1. Cu1 In1 O3 S1 Sr2(100) surface [P4/nmm], Cu1 In1 O3 S1 Sr2 termination above Cu1 In1 O3 S1 Sr2: r2SCAN meta-GGA surface energy 0.8 J/m2
2. LaNi2Al3 [Cmcm], (111) surface, ending in NiAl2 over Al: r2SCAN meta-GGA surface energy 1.7 J/m2
3. BaY4S6 [Cmcm], (100) surface, ending in BaY4S6 over BaY4S6: r2SCAN meta-GGA surface energy 0.9 J/m2
4. Heusler Ni2HfGa(100) surface, a half layer of Ni termination above HfGa: r2SCAN meta-GGA surface energy 2.3 J/m2
5. alpha-CsCl(321) surface, CsCl termination above CsCl: r2SCAN+rVV10 surface energy 0.3 J/m2
6. Ag1 B1 Hg2 S4(010) surface [Pmn21], 2 S termination above 2 Hg: r2SCAN meta-GGA surface energy 0.2 J/m2
7. As2 Co1 O6(10-11) surface [P-31m], O termination above O and As: r2SCAN+U surface energy 1.0 J/m2
8. Au3 Bi4 La3(100) surface [I-43d], a half layer of La2Au2 termination above 2 Bi: r2SCAN+rVV10 surface energy 1.1 J/m2
9. F6 K1 Na1 Th1(10-10) surface [P-3], F termination above a half layer of Na and F: r2SCAN meta-GGA surface energy 0.5 J/m2
10. B6 Re1 Tm2(100) surface [Pbam], B termination above a half layer of B and Tm: r2SCAN meta-GGA surface energy 2.9 J/m2
11. ZrPtGa [P-62c], (10-10) surface, ending in Zr over Zr and 2 Pt: r2SCAN meta-GGA surface energy 2.1 J/m2
12. Cs3Tl2Cl9 [R-3c], (11-20) surface, ending in 2 Cl over 2 Cs: r2SCAN+rVV10 surface energy 0.2 J/m2
13. Br4 Ga1 K1(11-20) surface [R3c], a half layer of Br termination above a half layer of Br and K: r2SCAN+rVV10 surface energy 0.1 J/m2
14. C7H9BrCuN(100) surface [C2/c], Cu termination above H: r2SCAN+rVV10 surface energy 0.2 J/m2
15. TmCuAs2 [P4/nmm], (100) surface, ending in TmCuAs2 over TmCuAs2: r2SCAN meta-GGA surface energy 1.3 J/m2
16. Ge1 Ir1(101) surface [Pnma], Ge termination above Ir2Ge: r2SCAN meta-GGA surface energy 1.8 J/m2
17. Ba2 Ga1 Te5 Y1(010) surface [Cmc21], a half layer of Te termination above Te: r2SCAN+rVV10 surface energy 0.5 J/m2
18. Fe1 V3(110) surface [Pm-3n], a half layer of V termination above V and Fe: r2SCAN meta-GGA surface energy 3.0 J/m2
19. P1 Pt5 Sn1(100) surface [P4/mmm], a half layer of Pt2Sn termination above Pt3P: r2SCAN meta-GGA surface energy 1.4 J/m2
20. Ag1 Ca1 O4 P1(112) surface [Cmcm], O termination above O: r2SCAN meta-GGA surface energy 0.7 J/m2
21. Ba4 Mn3 O12 Sc1(0001) surface [R-3m], a half layer of Sc termination above 3 O: r2SCAN meta-GGA surface energy 1.3 J/m2
22. Bi2 Se1(01-12) surface [P-3m1], Bi termination above Bi and Se: r2SCAN+rVV10 surface energy 0.6 J/m2
23. Ba3 S5 Si1(011) surface [Pnma], S termination above Ba: r2SCAN+rVV10 surface energy 0.6 J/m2
24. NaCl-type HfC(100) surface, HfC termination above HfC: r2SCAN meta-GGA surface energy 1.9 J/m2; vs lab value: HfC (phase not stated): mean surface energy 2.13 J/m² (1723 K, multiphase equilibrium)
25. C14 TaFe2(10-10) surface, a half layer of Fe termination above 2 Fe and Ta2Fe: r2SCAN meta-GGA surface energy 2.9 J/m2
26. Sc4AsTe4 [C2/m], (101) surface, ending in Sc4AsTe4 over Sc4AsTe4: r2SCAN+rVV10 surface energy 0.6 J/m2
27. B3 H18 Li1 Mg1 N2(10-10) surface [P63/m], 2 H termination above H: r2SCAN meta-GGA surface energy 0.2 J/m2
28. P2 Rh3(100) surface [P-4m2], a half layer of RhP termination above Rh2P: r2SCAN meta-GGA surface energy 1.6 J/m2
29. AlV3O9 [C2/c], (001) surface, ending in half a plane of AlO over O: r2SCAN meta-GGA surface energy 0.6 J/m2
30. As1 Se1 Te2 Y4(111) surface [P2/m], 2 Y termination above AsTe2Se: r2SCAN+rVV10 surface energy 0.7 J/m2
31. Rh1 Ti2(001) surface [I4/mmm], a half layer of Rh termination above Ti: r2SCAN meta-GGA surface energy 2.4 J/m2
32. La1 Ni2 Rh3(0001) surface [P6/mmm], a half layer of LaNi2 termination above 3 Rh: r2SCAN meta-GGA surface energy 2.3 J/m2